Simulation summary

- 6H-lead(II) iodide (P3m1, no. 156): r²SCAN+rVV10 lowest optic-mode frequency ω_opt,min 13 cm⁻¹, frequency of the highest phonon mode 127 cm⁻¹